First-principles data

With r2SCAN, we obtain for the Nb_Cr defect in Cr2Ag2SbS6 (C2/m, No. 12) (on 1 of 6 sublattice sites) a net μ_spin per cell of 14 μ_B and a maximum local spin moment of 2.808 μ_B.

Calculations on the Al_Si defect in Na2In2SiS6 (Cc, No. 9) (on 1 of 4 sublattice sites) with r2SCAN yield a net μ_spin per cell of 1 μ_B and a maximum local spin moment of 0.320 μ_B.

Calculations on the Te_V defect in 1T-vanadium disulfide (P-3m1, No. 164) (on 1 of 9 sublattice sites) with HISS yield a net μ_spin per cell of 9.756 μ_B and a maximum local spin moment of 2.003 μ_B.

Calculations on the Li_Mo defect (site 1 of 2) in alpha-nickel molybdate (on 1 of 4 sublattice sites) with r2SCAN yield a net μ_spin per cell of 7 μ_B and a maximum local spin moment of 1.626 μ_B.

With PBEsol, we obtain for the V_Tl⁰ defect in RbTlS (C2/m, No. 12) (calculated in a cell of 36 atoms) (remark: doubtful: it relaxed to a cell whose proportions differ from the given one's by over 8%) a net μ_spin per cell of 0.921 μ_B and a maximum local spin moment of 0.100 μ_B.

With PBEsol, we obtain for the Co_Sn defect in NaCl-type tin monoselenide (on 1 of 16 sublattice sites) (remark: doubtful: the moment doesn't fit the electron count, so bands are partly filled on this k-mesh) a net μ_spin per cell of 2.736 μ_B and a maximum local spin moment of 1.930 μ_B.

Calculations on the F_O defect (5-fold site) in Rb3FeO3 (C2/m, No. 12) (on 1 of 12 sublattice sites) with mBEEF yield a net μ_spin per cell of 1 μ_B and a maximum local spin moment of 3.897 μ_B.

With r2SCAN+D3(BJ)-ATM, we obtain for the V_In⁰ defect (site 1 of 2) in In2Ga2Al3Sb7 (P1, No. 1) (calculated in a cell of 28 atoms) (remark: doubtful: the moment doesn't fit the electron count, so bands are partly filled on this k-mesh) a net μ_spin per cell of 0.509 μ_B and a maximum local spin moment of 0.192 μ_B.